Computed values

According to r2SCAN+D3(BJ), Ti₂PtSe₆ (space group C2/m) (at 4.5 GPa) has a density of states within about 0.2 eV of the Fermi level of 0.125 states/eV per atom.